{"formula": "SrAg2GeS3Se", "sg": "P1", "xc": "HISS", "effective mass of electrons [m_0]": 0.23}
{"formula": "CdIn₆Y₃Zn₂", "sg": "C2/m", "xc": "GGA-PBEsol", "longitudinal acoustic velocity (polycrystalline average) [km/s]": 4.127, "polycrystalline transverse sound velocity [km/s]": 2.422, "Debye temperature ΘD from the average sound velocity [K]": 284.5}
{"formula": "Hg₃PbTe₄", "sg": "P4̄3m", "xc": "PET-MAD-S 1.6+D3(BJ) (machine-learned potential)", "C11 [GPa]": 41.40, "C12 [GPa]": 33.68, "C44 [GPa]": -2.03}
{"formula": "AgCu₂Pd₃", "sg": "P4/mmm", "xc": "GGA-PBEsol", "lowest ω_opt(Γ) (< 0 if imaginary) [cm^-1]": 96.27, "phonon-limited basal-plane resistivity at 300 K [uOhm cm]": 4.179, "c-axis electron-phonon resistivity at 300 K [uOhm cm]": 6.191, "λ": 0.126, "mean free path of electrons at 300 K [nm]": 32.59}
{"formula": "TaGe2", "sg": "Fddd", "xc": "GGA-PBEsol", "average DOS within approximately ±0.2 eV of the Fermi level [states/eV per atom]": 0.393, "unscreened plasma energy averaged over polarisation directions [eV]": 4.632, "ρ × λ (directional average) [10⁻¹⁶ Ω m²]": 14.15}
{"formula": "ordered Sr₂.₅Ca₀.₅Ga₂As₄", "sg": "C2", "xc": "HSE06 hybrid DFT", "density ρ [g/cm³]": 4.700, "mean nearest-neighbour distance [Å]": 2.677, "lattice parameter a [Å]": 13.44, "lattice constant b [Å]": 10.50, "cell parameter along the c axis [Å]": 6.790, "β angle of the conventional unit cell [°]": 90.27}
{"formula": "SrCaO4", "sg": "C2", "case": "+3% biaxial strain in the (001) plane", "xc": "r2SCAN meta-GGA", "distance from Sr to its farthest first-shell neighbor [Å]": 2.575, "out-of-plane strain ε⊥ for the (001) orientation [%]": -2.743}
{"formula": "La6N2Se3S", "sg": "C2", "xc": "GGA-PBEsol", "Debye temperature ΘD from the average sound velocity [K]": 303.6}